First-principles data

r2SCANh run on KBiSSe (Cm) (remark: doubtful: it includes the strain energy of another functional's geometry) finished: energy relative to the R3m ordering with 33% unlike pairs = 3.129 meV/atom
DFT (LDA) run on KBiSTe (Cm) finished: energy relative to the R3m ordering with 33% unlike pairs = 102.2 meV/atom